We ran PBE0-D3(BJ) on the gas-phase reaction GeH3(CF3) → GeH2(CF3) + H and found that its R(Ge-H_LG) in the reactant, LG = leaving group is 1.521 angstrom, its total Wiberg-Mayer bond order to the leaving ligand is 0.97, its relaxed force constant of the bond that breaks is 279 N/m, its total Bader charge of the departing ligand in the reactant complex is -0.32 e and its vertical electronic dissociation energy (unrelaxed fragments) is 363 kJ mol⁻¹.
When the gas-phase reaction GeH4 → GeH3 + H is calculated with PBE0-D3(BJ), the R(Ge-H_LG) in the reactant, LG = leaving group is 1.525 angstrom, the total Wiberg-Mayer bond order to the leaving ligand is 0.98, the relaxed force constant of the bond that breaks is 272 N/m, the total Bader charge of the departing ligand in the reactant complex is -0.34 e and the vertical electronic dissociation energy (unrelaxed fragments) is 361 kJ mol⁻¹.